First-principles data

TiNb2 (P-3m1), (10-11) slab
functional: r2SCAN+rVV10
workfunction: 3.64 eV